Q: What does DFT-PBEsol give for PbSb2O6 in P-31m?
A: The heat of formation is -1.48 eV/atom.